{"compound": "film of rock-salt MgO(100) on orthorhombic Ba2PdF6(100), coincidence cell 2", "method": "r²SCAN+rVV10", "work of separation per unit area [J m-2]": 0.560, "shortest distance across the interface [Å]": 2.05, "interface dipole [eV]": -0.00638}
{"compound": "film of rhombohedral LiCoO2(0001) on hexagonal BN(0001)", "method": "r²SCAN+rVV10", "work of separation per unit area [J m-2]": 0.405, "shortest distance across the interface [Å]": 2.42, "interface dipole [eV]": -0.0560}
{"compound": "film of cubic ZrN(100) on cubic LaSb(100)", "method": "r²SCAN+rVV10", "work of separation per unit area [J m-2]": 1.33, "shortest distance across the interface [Å]": 2.83, "Φ(ZrN) − Φ(LaSb) [eV]": -1.70}
{"compound": "film of rhombohedral ZnPtF6(01-12) on hexagonal BaNiO3(10-10)", "method": "r²SCAN+rVV10", "work of separation per unit area [J m-2]": 0.640, "shortest distance across the interface [Å]": 2.82, "interface dipole [eV]": 2.52}